Calculated properties

transition-state theory on ωB97M-V//r2SCAN+rVV10 run on methylated amorphous SiO2 (a model of SiOCH), with 2.8 Si-CH3 and 1.4 OH per nm², reaction OH* + MeSO3H → O3SMe* + H2O (MeSO3H = methanesulfonic acid), 1.45 nm² cell, gas at 10 Pa (remark: r2SCAN+rVV10 missed its lab check on sticking probabilities; a higher saddle may lie on the way; a lower path may exist; one patch of a glass that a learned potential made; the saddle covers only part of the step; the slab may have a lower form) finished: Arrhenius activation energy E_a with the adsorbed state as initial state, T = 250 °C = 0.93 eV, log10 of the rate constant from the adsorbed state in s⁻¹ at 250 °C = 3.4, log10 k_r (reverse reaction, k_r in s⁻¹) at 250 °C = 4.7, log10 of the probability of reaction per gas-surface collision at 250 °C = -5.7